DFT results

ScTaMnCo (P4mm) by DFT-PBE → near-Fermi-level density of states (DOS, window half-width ≈ 0.2 eV) 0.445 states/eV per atom, ⟨vF⟩ 2.774 10⁵ m/s
ordered Sc0.5Ga0.5N(11-20) surface (P3m1), 8.4 Å film by PW91 → calculated minimum direct energy gap 1.890 eV